Calculated properties

Calculations on AgAl3P2Te2 (space group P-4m2) with PBEsol yield a calculated minimum vertical band gap of 0.674 eV.

Calculations on K2NaH2F (space group Cmcm) with MS0 yield an enthalpy of mixing ΔH_mix from the I4/mmm end members K3H2F and Na3H2F of 34.86 meV per atom.